TASK predicts that fluorite-type In2Pt (remark: not checked against measurements) has a ballistic conductance per unit area across the (001) plane of 0.795 ×10¹⁵ S/m², a ballistic conductance per unit area across the (110) plane of 0.761 ×10¹⁵ S/m², a ballistic conductance per unit area across the (111) plane of 0.798 ×10¹⁵ S/m² and a ⟨G/A⟩ in the ballistic limit, averaged over all plane normals of 0.784 ×10¹⁵ S/m².
GGA-PBEsol predicts that Ru3Al2B2 (Cmmm) (r2SCAN structure, axes c < a < b) has a ballistic conductance per unit area across the (001) plane of 0.583 ×10¹⁵ S/m², a ballistic conductance per unit area across the (100) plane of 0.569 ×10¹⁵ S/m², a ballistic conductance per unit area across the (010) plane of 0.377 ×10¹⁵ S/m², a ballistic conductance per unit area across the (110) plane of 0.562 ×10¹⁵ S/m², a ballistic conductance per unit area across the (101) plane of 0.560 ×10¹⁵ S/m² and a ballistic conductance per unit area across the (011) plane of 0.581 ×10¹⁵ S/m².
r2SCAN meta-GGA predicts that orthorhombic SnAuNa (Pnma) (structure optimized with r2SCAN, axes chosen so that c > a > b) has a ballistic conductance per unit area across the (111) plane of 0.316 ×10¹⁵ S/m².
HSE06 hybrid DFT gives YCoGa5 (P4/mmm) (r2SCAN structure) a ballistic conductance per unit area across the (001) plane of 0.318 ×10¹⁵ S/m², a ballistic conductance per unit area across the (100) plane of 0.482 ×10¹⁵ S/m², a ballistic conductance per unit area across the (110) plane of 0.515 ×10¹⁵ S/m², a ballistic conductance per unit area across the (101) plane of 0.454 ×10¹⁵ S/m² and a ballistic conductance per unit area across the (111) plane of 0.489 ×10¹⁵ S/m².
r2SCAN + SOC gives orthorhombic Rh2CaB2 (Fddd) (r²SCAN geometry, a < b < c setting) a ballistic conductance per unit area across the (001) plane of 0.120 ×10¹⁵ S/m², a ballistic conductance per unit area across the (100) plane of 0.193 ×10¹⁵ S/m², a ballistic conductance per unit area across the (010) plane of 0.206 ×10¹⁵ S/m², a ballistic conductance per unit area across the (110) plane of 0.200 ×10¹⁵ S/m², a ballistic conductance per unit area across the (101) plane of 0.193 ×10¹⁵ S/m² and a ballistic conductance per unit area across the (011) plane of 0.184 ×10¹⁵ S/m².
LAK predicts that TaNiP2 (Pnma) (r2SCAN structure, axes b < a < c) has a ballistic conductance per unit area across the (111) plane of 0.303 ×10¹⁵ S/m².
r2SCAN meta-GGA gives hexagonal Ni12Y2As7 (P-6) (after r2SCAN structural relaxation) a ballistic conductance per unit area across the (0001) plane of 0.401 ×10¹⁵ S/m², a ballistic conductance per unit area across the (10-10) plane of 0.181 ×10¹⁵ S/m², a ballistic conductance per unit area across the (11-20) plane of 0.182 ×10¹⁵ S/m² and a ballistic conductance per unit area across the (10-11) plane of 0.378 ×10¹⁵ S/m².
r2SCAN meta-GGA predicts that hexagonal TaInSe2 (P-6m2) (after r2SCAN structural relaxation) (remark: the lattice has imaginary phonons at 295 K in one or more functionals) has a ballistic conductance per unit area across the (0001) plane of 0.226 ×10¹⁵ S/m², a ballistic conductance per unit area across the (10-10) plane of 0.351 ×10¹⁵ S/m², a ballistic conductance per unit area across the (11-20) plane of 0.351 ×10¹⁵ S/m² and a ballistic conductance per unit area across the (10-11) plane of 0.356 ×10¹⁵ S/m².